crystal & symmetry & case & measured & theory & remark & result \\
\hline
LaAl6 & Pm-3m, #221 & - & - & PBEsol & doubtful: the cell is unstable against strain in DFT & stiffness matrix element C11 92.22 GPa; stiffness matrix element C12 12.85 GPa; stiffness matrix element C44 -20.83 GPa \\
antifluorite Mg2Sn & Fm-3m, #225 & (001) in-plane biaxial strain of +1.5% & - & optB88-vdW & - & minimum optical phonon frequency ω_min at the Γ point (imaginary modes negative) 183.5 1/cm \\
BaCuSF & P4/nmm, #129 & - & band gap = 3.2 eV (P4/nmm, 298 K, bulk, undoped) & LDA+U & - & theoretical band gap 1.9 eV \\
Ga2AlAs3 & I-4m2 & +2.25% uniaxial strain along [100] & - & PBE & - & electron effective mass 0.06 m0 \\